| compound | system | theory | average Sc–O bond length to the ligand's sulfuryl O atoms [Å] | average Sc–O distance to the hydroxo ligands [Å] | mean Sc–O(H2O) bond length [Å] | number of solute–outer water hydrogen bonds with the solute as donor | H-bond count with outer waters (solute as acceptor) |
|---|---|---|---|---|---|---|---|
| water-solvated [Sc(SO4)(OH)(H2O)5] complex | pentagonal bipyramidal, singlet, ligand bound by 1 sulfuryl O; ligand, in any protonation state: sulfate | B3LYP-D4/C-PCM with 12 explicit outer waters | 2.097 | 2.031 | 2.254 | 7 | 7 |